First-principles data

Cs2Cd2InAlTe6 [#5] | Boltzmann equation in r2SCAN | relative coherence contribution to the lattice thermal conductivity at 300 K (r2SCAN) 55 % | max-to-min anisotropy ratio of the phonon thermal conductivity at 300 K from r²SCAN BTE calculations 2.27 | r2SCAN BTE phonon thermal conductivity κ_ph in the direction of poorest heat conduction at 300 K 0.14 W/(m·K) | mean relative phonon linewidth at 300 K (r2SCAN) 7.6 % | directionally averaged lattice thermal conductivity κ_L at 300 K from the r2SCAN phonon BTE 0.26 W/(m·K)
Hg3Ta4O12 [R3] | r2SCAN | cell volume per atom 15.8 Å^3/atom
Li3NiS8 [#148] | r2SCAN | cell volume per atom 16.7 Å^3/atom
InGa12AlN14 [Pmc21] | r2SCAN | cell volume per atom 11.6 Å^3/atom